Calculated properties

r2SCAN gives Rh substituting for Ge in alpha-quartz GeO2 (P3121) (16.7% Rh) a net spin moment of the cell of 1 μB and a largest spin moment on one atom of 0.555 μB. MS1 gives a neutral As interstitial in In2Ga2AsSb3 (Pm) (32-atom cell) a net spin moment of the cell of 0.999 μB and a largest spin moment on one atom of 0.146 μB. PBEsol gives a neutral Y vacancy in yttrium scandium indium nitride YScIn2N4 (I4/mmm) (32-atom supercell) (remark: doubtful: the moment doesn't fit the electron count, so bands are partly filled on this k-mesh) a net spin moment of the cell of 1.195 μB and a largest spin moment on one atom of 0.121 μB. PBEsol gives Cl substituting for S (site 2 of 3) in Y3CuGeS7 (P63) (1 in 28) a net spin moment of the cell of 1 μB and a largest spin moment on one atom of 0.198 μB. PBEsol gives As1 Gd6 O8 (Cm) (distant pair) a net spin moment of the cell of 84 μB and a largest spin moment on one atom of 6.853 μB. LAK predicts that neutral interstitial Li in strontium manganese fluoride SrMn2F6 (P-31m) (27-atom supercell) (remark: doubtful: the moment doesn't fit the electron count, so bands are partly filled on this k-mesh) has a net spin moment of the cell of 30.55 μB and a largest spin moment on one atom of 4.632 μB. vdW-DF2 predicts that a neutral O vacancy (site 2 of 7) in Na2Ti6O13 (C2/m) (42-atom cell) (remark: doubtful: the moment doesn't fit the electron count, so bands are partly filled on this k-mesh) has a net spin moment of the cell of 1.373 μB and a largest spin moment on one atom of 0.437 μB. PBEsol predicts that a neutral Ba vacancy in potassium barium thorium sulfide K2BaThS4 (P2/m) (32-atom supercell) (remark: doubtful: the moment doesn't fit the electron count, so bands are partly filled on this k-mesh) has a net spin moment of the cell of 1.834 μB and a largest spin moment on one atom of 0.221 μB. PBEsol gives a neutral Ga interstitial in cesium gallium sulfide CsGaS3 (P2_1/c) (40-atom supercell) a net spin moment of the cell of 1 μB and a largest spin moment on one atom of 0.198 μB. r2SCAN gives Sn at the Bi position in As1 Bi1 Cs2 Sr2 (P4mm) (substitution level 1/4) a net spin moment of the cell of 1 μB and a largest spin moment on one atom of 0.439 μB. r2SCAN0 predicts that Ga at the Se position (site 1 of 2) in S2 Se1 (P1) (substitution level 1/12) has a net spin moment of the cell of 1 μB and a largest spin moment on one atom of 0.217 μB. WC gives Ge at the O position in calcium oxide CaO (12.5% Ge substitution) a net spin moment of the cell of 2 μB and a largest spin moment on one atom of 1.362 μB. r2SCAN gives Ba at the Rb position in rubidium thallium bromide RbTlBr3 (R-3) (substitution level 1/6) (remark: doubtful: the moment doesn't fit the electron count, so bands are partly filled on this k-mesh) a net spin moment of the cell of 0.556 μB and a largest spin moment on one atom of 0.140 μB. PBEsol gives a neutral Sc vacancy (site 4 of 6) in yttrium scandium indium nitride YSc6InN8 (R3m) (48-atom supercell) (remark: doubtful: the moment doesn't fit the electron count, so bands are partly filled on this k-mesh) a net spin moment of the cell of 1.643 μB and a largest spin moment on one atom of 0.268 μB. LDA gives Pb at the Tl position in rubidium thallium iodide RbTlI2 (R-3m) (substitution level 1/7) (remark: doubtful: the moment doesn't fit the electron count, so bands are partly filled on this k-mesh) a net spin moment of the cell of 0.751 μB and a largest spin moment on one atom of 0.312 μB. mBJ gives P at the Se position (site 2 of 6) in magnesium cadmium zinc selenide Mg3CdZn2Se6 (Cm) (substitution level 1/18) a net spin moment of the cell of 1 μB and a largest spin moment on one atom of 0.334 μB. BLYP gives a neutral Ru vacancy in Ba2RuH6 (Fm-3m) (36-atom cell) a net spin moment of the cell of 2 μB. PBEsol gives a neutral S antisite on the Ge site in Cr1 Cu1 Ge1 S4 (C2/m) (28-atom supercell) (remark: doubtful: it relaxed to a cell whose proportions differ from the given one's by over 8%) a net spin moment of the cell of 0.000 μB and a largest spin moment on one atom of 2.392 μB. BEEF-vdW predicts that Ni at the Nb position in lithium niobium oxide LiNbO2 (P6_3/mmc) (substitution level 1/8) (remark: doubtful: the moment doesn't fit the electron count, so bands are partly filled on this k-mesh) has a net spin moment of the cell of 2.876 μB and a largest spin moment on one atom of 1.061 μB. rVV10 gives Mn at the Ga position in 2H-GaS (substitution level 1/16) a net spin moment of the cell of 4 μB and a largest spin moment on one atom of 3.588 μB. r2SCAN+rVV10 predicts that Mn at the Ni position in lanthanum cobalt nickel oxide La2CoNiO6 (R-3) (substitution level 1/4) has a net spin moment of the cell of 13 μB and a largest spin moment on one atom of 2.933 μB. MGGAC gives Mg at the Ga position in Al5 As2 Ga1 Sb4 (P3m1) (substitution level 1/4) (remark: doubtful: the moment doesn't fit the electron count, so bands are partly filled on this k-mesh) a net spin moment of the cell of 0.692 μB and a largest spin moment on one atom of 0.067 μB. PBEsol predicts that In at the Cd position (next to 3 S and 1 Te) in Cd2 S3 Te3 Zn4 (P3m1) (substitution level 1/8) (remark: doubtful: the moment doesn't fit the electron count, so bands are partly filled on this k-mesh) has a net spin moment of the cell of 0.556 μB and a largest spin moment on one atom of 0.085 μB. r2SCAN predicts that Bi at the Sn position in calcium tin oxide Ca6SnO8 (Fm-3m) (substitution level 1/4) has a net spin moment of the cell of 0.999 μB and a largest spin moment on one atom of 0.158 μB. r2SCAN+D3(BJ) gives P substituting for Se in a sheet of HfPtS3Se (16.7% P) a net spin moment of the cell of 1 μB and a largest spin moment on one atom of 0.411 μB. HSE12 gives Cl at the O position (site 11 of 12) in iron aluminum oxide Fe9Al15O32 (C2/m) (substitution level 1/32) (remark: not the ground state) a net spin moment of the cell of 36 μB and a largest spin moment on one atom of 3.667 μB. PBEsol+D3(BJ) gives a neutral N vacancy (next to 1 B) in Al1 B1 N2 (P3m1) (36-atom supercell) a net spin moment of the cell of 1 μB and a largest spin moment on one atom of 0.104 μB. PBEsol predicts that Ta at the Ru position in strontium cobalt ruthenium oxide Sr3CoRuO6 (R-3c) (substitution level 1/4) has a net spin moment of the cell of 17 μB and a largest spin moment on one atom of 2.550 μB. rVV10 gives N at the O position (site 1 of 3) in vanadium oxide V3O7 (Pmmn) (substitution level 1/28) (remark: doubtful: the moment doesn't fit the electron count, so bands are partly filled on this k-mesh) a net spin moment of the cell of 2.37 μB and a largest spin moment on one atom of 0.350 μB. PBEsol gives neutral interstitial Cu in rubidium cadmium nickel fluoride Rb2CdNiF6 (Fm-3m) (30-atom supercell) (remark: not the ground state) a net spin moment of the cell of 5 μB and a largest spin moment on one atom of 1.558 μB. r2SCAN+rVV10 predicts that a neutral Cd vacancy in magnesium cadmium zinc oxide MgCdZnO3 (P6_3mc) (48-atom supercell) (remark: doubtful: the moment doesn't fit the electron count, so bands are partly filled on this k-mesh) has a net spin moment of the cell of 1.746 μB and a largest spin moment on one atom of 0.460 μB. r2SCAN predicts that Ru at the Ta position in zirconium tantalum nitride ZrTaN3 (Pnma) (substitution level 1/8) has a net spin moment of the cell of 0.969 μB and a largest spin moment on one atom of 0.436 μB.